Computed values

The reaction Si-H + HF → Si-F + H2 of one molecule with one Si-H bond in Si52N56H16 model of Si-rich a-SiN:H with 13% hydrogen content (one typical site, r(Si–H) = 1.48 Å, CN of attacked Si = 1 H + 3 N, CN of leaving H = 1 Si) was studied in r²SCAN+rVV10 (remark: not checked against measurements; the glass is a bond-switching model), where its energy of the molecule beside the bond before it reacts (relative to the free gas and the empty glass) equals -0.47 eV.
Within rev-vdW-DF2//r²SCAN+rVV10, the reaction HfCp(NMe2)3 → C11H22HfN3* + H* (by C-H scission; HfCp(NMe2)3 = (cyclopentadienyl)tris(dimethylamido)hafnium) at a full inhibitor layer of butanal (bound by butanal → C4H7O* + ½ H2; 4.0 per nm²) on bare W(110) (1.48 nm² cell) (remark: not checked against measurements; a product has no bond to the surface, and might desorb) is found to have a reaction energy (from the separated reactants to the adsorbed products) of 0.09 eV.
Within r²SCAN-D4/SMD//B3LYP-D4 with 12 explicit outer waters, the acid dissociation [Ni(H2PO4)(H2O)5]⁺ ⇌ [Ni(HPO4)(H2O)5] + H⁺ in water (ligand, in any protonation state: phosphate) (remark: the same calculation in ωB97M-V/SMD missed its lab check; the method's mean absolute error on like measurements is 2.6 log units) is found to have a pKa at 25 °C of 1.7.
Within transition-state theory on r²SCAN+rVV10, MoO2Cl2 adsorbed on a full inhibitor layer of CF3COOH (bound by CF3COOH + NH2* → C2O2F3* + NH3; 3.4 per nm²) on non-crystalline Si3N4 with 4.3 surface NH2 and 4.3 surface NH per square nanometer (A = 1.16 nm² per cell) (remark: not checked against measurements; one patch of a glass that a learned potential made; the slab has a lower form; with estimated vibrations) is found to have a Arrhenius activation energy of molecular desorption (400 °C) of 0.81 eV, a log10 of the prefactor of molecular desorption in s⁻¹ (400 °C) of 17.7, a log10 of the rate constant of molecular desorption in s⁻¹ (250 °C) of 9.9, a log10 of the rate constant of molecular desorption in s⁻¹ (400 °C) of 11.7 and a log10 of the rate constant of molecular desorption in s⁻¹ (550 °C) of 12.7.
Within r²SCAN-D4//ωB97X-D3(BJ), gaseous AsH2Cl (name: chloroarsine) (remark: not checked against measurements) is found to have an adiabatic ionization energy of 9.75 eV, an adiabatic electron affinity of 1.00 eV and an anion vertical detachment energy of 2.35 eV.
Al at the coincidence interface of Cu(111) with Al-terminated wurtzite AlN(0001) (one solute atom per 0.72 nm², matched at 13:9 surface cells, rotated by 13.9°, AlN strained by -2.2% and -2.2%) was studied in RPBE (remark: not checked against measurements; an idealized interface, with no sites tried inside the AlN), where its segregation energy from a substitutional site in bulk Cu (negative if bound) (most stable site) equals 0.00 eV.
Within rev-vdW-DF2, solid Rh(cod)(C5H5) (P21/c molecular solid, 4 f.u. in each primitive cell, hypothetical packing borrowed from the analogous cobalt compound) (remark: this method missed its lab check on differences between like compounds) is found to have a change in zero-point energy on sublimation of -2.6 kJ/mol.
Within PBEsol ΔSCF on HSE06 geometries, an N atom (bonded to 4 Ga at 1.94 to 1.96 Å; 6.1 Å into the GaN from the interface at the N face (000-1) of GaN) in a stack of Al0.5Ga0.5N coherently grown on (0001)-oriented GaN (remark: atoms' shifts narrowly missed their lab check; one small model of the interface; the alloy is an ordered stand-in) is found to have a core-level N 1s binding-energy shift (relative to the mean line inside the GaN) of 0.00 eV, an initial-state part of the N 1s shift (relative to the mean line inside the GaN) of 0.00 eV and a final-state (screening) part of the N 1s shift (relative to the mean line inside the GaN) of 0.00 eV.